First-principles data

Within r2SCAN+U, HgNiAsO4 in No. 2 is found to have a cell volume per atom of 14.4 Å^3/atom.

Within r2SCAN+U+rVV10, Rb2MnZr3O2F12 in No. 44 is found to have a ρ of 4.27 g/cm³ and an energy relative to competing phases of 60 meV/atom.

Ta3B3N in Cmcm was studied in r2SCAN, where its bulk modulus B_0 equals 325 GPa.

Within r2SCAN, the (210) surface of CsCuGeSe3 in P4212 is found to have a γ_surf of 0.18 J/m2.

Within r2SCAN, MgB2O4 in No. 82 is found to have a ρ of 3.16 g/cm³, an energy relative to competing phases of 50 meV/atom and a crystal binding energy relative to isolated atoms of 6.35 eV per atom.

Within HSE06, Be3V2O8 in No. 5 is found to have a calculated electronic band gap of 4.46 eV.

Cs3YBi2 in No. 72 (temperature: 300) was studied in r2SCAN, where its κ_L along the highest-κ direction at 300 K (r2SCAN, BTE) equals 0.60 W m⁻¹ K⁻¹, its direction-averaged phonon thermal conductivity of the isotopically pure crystal at 300 K from the Boltzmann transport equation with r2SCAN equals 0.41 W m⁻¹ K⁻¹, its r2SCAN BTE 4ph share of heat-carrying phonon scattering at T = 300 K equals 13.6 %, its thermal-conductivity-weighted median phonon mean free path at 300 K from r2SCAN BTE calculations equals 9.3 nm, its lattice thermal conductivity κ_a at 300 K from r2SCAN BTE calculations equals 0.33 W m⁻¹ K⁻¹ and its lattice thermal conductivity along the b axis at 300 K (BTE, r2SCAN) equals 0.29 W m⁻¹ K⁻¹.

Within r2SCAN+rVV10, the (210) surface of MgCd4S5 in I-4 is found to have a valence band maximum below the vacuum level of 6.34 eV.